First-principles data

4H-silicon carbide, Mn$_{\mathrm{Si}}$ center, 4H, Si(k) site, charge state -2, 5 unpaired electrons, free-carrier scattering neglected, defect concentration 1 × 10²⁰ cm⁻³
functional: r²SCAN + T-matrix and Boltzmann transport
remark: this method missed its lab check on dopants that give free carriers; the defect's scattering is probably a little low; leaves out scattering by the defect's spin or reorientation
lattice thermal conductivity at 300 K (perpendicular to c): 219 W/(m K)
lattice thermal conductivity at 300 K (along c): 190 W/(m K)